Computed values

Eu3Zn2Sb3O14 [R-3m] / DFT (r2SCAN) / main component Vzz of the EFG tensor at Sb -14.7 ×10²¹ V/m² / asymmetry parameter η of the Sb EFG tensor 0.09 / magnitude of e²qQ/h at the Sb site 193 MHz / highest nuclear quadrupole resonance frequency of antimony 57.9 MHz